PET-OMAD-S (machine-learned potential) gives TaCu3 (space group Fm-3m) a formation energy from the elements of 0.1 eV atom⁻¹.
PET-MAD-S 1.6 (machine-learned potential) gives RbK2Cu3P2 (space group R-3m) a formation energy from the elements of -0.4 eV atom⁻¹.
DFT (PBEsol) predicts that Ga$_{6}$AsP$_{5}$ (space group R3) has a formation energy from the elements of -0.4 eV atom⁻¹.
r2SCAN+D3(BJ) gives AlPGeS (space group P3m1) a formation energy from the elements of -0.6 eV atom⁻¹.
DFT (PBEsol) predicts that Li$_{2}$CdSiSe$_{2}$Te$_{2}$ (space group Fmm2) has a formation energy from the elements of -0.6 eV atom⁻¹.
r2SCAN meta-GGA predicts that sodium thiochromite (space group P-3m1) has a formation energy from the elements of -1.3 eV atom⁻¹.
rev-vdW-DF2 gives TaSiC$_{2}$ (space group P3m1) (remark: doubtful: it includes the strain energy of another functional's geometry) a formation energy from the elements of 0.0 eV atom⁻¹.
r2SCAN meta-GGA predicts that Nb5Mn4Ru (space group P4/mmm) has a formation energy from the elements of -0.1 eV atom⁻¹.
r2SCAN meta-GGA predicts that CdGaSbS (space group R3m) has a formation energy from the elements of -0.5 eV atom⁻¹.
DFT (PBEsol) predicts that Sn2Ge3C (space group Cm) has a formation energy from the elements of 0.3 eV atom⁻¹.
SevenNet-0 (machine-learned potential) gives rock-salt neptunium phosphide a formation energy from the elements of -0.9 eV atom⁻¹.
r2SCAN meta-GGA gives K3Tl3H4F2 (space group C2) a formation energy from the elements of -0.8 eV atom⁻¹.
PBEsol+D3(BJ) predicts that gold monosulfide (space group P6$_{3}$/mmc) has a formation energy from the elements of 0.2 eV atom⁻¹.
rev-vdW-DF2 predicts that Sn4SiC5 (space group R3m) has a formation energy from the elements of 1.2 eV atom⁻¹.
optB88-vdW predicts that Pt3AgZn2 (space group P4/mmm) (remark: doubtful: it includes the strain energy of another functional's geometry) has a formation energy from the elements of -0.4 eV atom⁻¹.
DFT (PBEsol) predicts that SrAl$_{2}$As$_{2}$ (space group R-3m) has a formation energy from the elements of -0.7 eV atom⁻¹.